Calculated properties

r²SCAN with a full core hole predicts that an O atom (of a hydroxyl; neighbours Ga at 1.87 Å (which has 4 O), In at 2.14 Å (6 O); H at 1.022 Å; 1.02 Å from the defect) at interstitial H (charge +1; as a hydroxyl; nearest metals Ga at 2.3 Å, Zn at 2.5 Å, Zn at 2.7 Å, In at 2.8 Å and In at 3.5 Å) in amorphous InGaZnO4 (cooled at 270 K/ps) (1 eV broadening, energy scale calibrated to ZnO's measured peak) (remark: not checked against measurements; a learned potential made the glass; includes a lasting rearrangement of the glass) has an O K-edge XAS peak cross-section (1st of 4 peaks) of 0.87 Mb, a σ_abs at O K-edge peak 2 of 4 of 1.25 Mb, an O K-edge XANES peak cross-section (peak 3 of 4) of 0.50 Mb and an O K-edge absorption cross section at the 4th of 4 peaks of 0.36 Mb.